Calculated properties

Formula, Symmetry, Theory, Result
ordered Ba0.8Ca0.2Te, "R-3m, #166", r2SCAN+rVV10, gap slope with pressure -64.0 meV/GPa; calculated gap slope with log volume 2.17 eV; calculated least direct gap slope with log volume 1.99 eV; hydrostatic bulk modulus 33.9 GPa
calcium copper silicide (CaCuSi), "P63/mmc, #194", r²SCAN, mean Bader charge (Ca) 1.42 e; mean Bader charge (Cu) -0.66 e; mean Bader charge (Si) -0.77 e
Tb-Al compound TbAl4, "Imma, #74", r²SCAN, mean Bader basin volume (Tb) 17.9 Å³; mean Bader basin volume (Al) 19.1 Å³
LaMg3Ni, P21/m, r²SCAN, shear modulus 17.4 GPa; Young's modulus 46.4 GPa; Poisson ratio 0.33; density 3.96 g/cm³; hydrostatic bulk modulus 45.7 GPa; universal anisotropy index 3.1
Zr5Pb3Te, P63/mcm, r²SCAN, nearest neighbours (Zr–Te) 2.89 Å; nearest neighbours (Zr–Pb) 2.95 Å; nearest neighbours (Zr–Zr) 3.10 Å
Rh-Cu-Zn compound Rh2CuZn, "C2/m, #12", r²SCAN, field gradient Vzz (Zn) -4.93 ×10²¹ V/m²; field gradient's asymmetry (Zn) 0.15; quadrupole coupling size (Zn) 14.6 MHz; highest NQR line (Zn) 4.35 MHz
cadmium molybdenum fluoride (CdMoF6), "R-3, #148", r2SCAN+U, other spins edge below the valence band top 2.66 eV; other spins edge above the conduction band bottom 1.14 eV
lanthanum nickel silicide (La2NiSi), "R3m, #160", r²SCAN, mean Bader basin volume (La) 35.4 Å³; mean Bader basin volume (Ni) 19.5 Å³; mean Bader basin volume (Si) 22.5 Å³
yttrium silver indium germanide (Y3AgIn3Ge2), "P-62m, #189", r²SCAN, interband ε2 (3 eV) 16; interband ε2 (5 eV) 5.9
barium silver gold arsenide (Ba2AgAu3As4), "P-4m2, #115", r²SCAN, calculated band gap with spin-orbit coupling 0.00 eV
C12H16N6O2, "C2/c, #15", r2SCAN+rVV10, volume 9 Å³ per atom
ordered Sr0.25Ca0.75Ge0.25Si0.75, "Pmm2, #25", r²SCAN, mean Bader charge (Sr) 1.28 e; mean Bader charge (Ca) 1.34 e; mean Bader charge (Ge) -1.38 e; mean Bader charge (Si) -1.30 e
Sr2PdSn8, P4/mmm, r²SCAN, plasma frequency 3.89 eV; rms Fermi velocity 6.34 ×10⁵ m/s; resistivity times mean free path 22.8 ×10⁻¹⁶ Ω m²; lowest plasma frequency 3.82 eV; highest plasma frequency 4.03 eV; resistivity times mean free path along best axis 21.0 ×10⁻¹⁶ Ω m²
Fr2CoCrS4, Fddd, r2SCAN+rVV10, other spins edge below the valence band top 0.80 eV; other spins edge above the conduction band bottom 1.19 eV
bismuth molybdenum oxide (Bi14MoO24), "I4/m, #87", r2SCAN shifted to the HSE06 gap, calculated onset above band gap 0.21 eV; onset of direct absorption at 10 per μm 0.97 eV; direct absorption at 589 nm 6.2 per μm; efficiency of an ideal solar cell 0.5 μm thick by direct absorption 16.5 %
Pd-Ag-Hg compound Pd3AgHg2, "Cmmm, #65", r²SCAN, interband ε2 (0.5 eV) 43; interband ε2 (0.75 eV) 20; interband ε2 (1 eV) 13; interband ε2 (1.25 eV) 18; interband ε2 (1.5 eV) 18; interband ε2 (2 eV) 14